compound & symmetry & method & result \\
\hline
Ag5Au3Si2 & Cmcm, orthorhombic & DFT-r2SCAN & density 10.82 g/cm³; energy above competing phases 29 meV/atom; cohesive energy 3.42 eV/atom; states at Fermi level 0.24 per eV per atom \\
Au2TaF3 & C2/m, monoclinic & DFT-r2SCAN & net magnetic moment 0.00 μB per atom \\
FeNiB & Pnma, orthorhombic & DFT-r2SCAN & density 7.69 g/cm³; cohesive energy 5.43 eV/atom; states at Fermi level 0.377 per eV per atom \\
Nb6VGe(312) surface & Pm-3, cubic & DFT-r2SCAN & surface energy 2.43 J/m² \\
CsSr4YAs4 & Pmn2_1, orthorhombic & DFT-r2SCAN & net magnetic moment 0.00 μB per atom \\
Y2Mn2O5 & P-3m1, trigonal & r²SCAN+U & density 5.12 g/cm³; energy above competing phases 72 meV/atom \\
FeIr3 & I-43m, cubic & DFT-r2SCAN & net magnetic moment 0.68 μB per atom \\
La2CuMnO6 & P-1, triclinic & r²SCAN+rVV10 & largest atomic moment 2.56 μB; magnetisation 0.00 T; lead of parallel spins over the best other order -8 meV per magnetic atom \\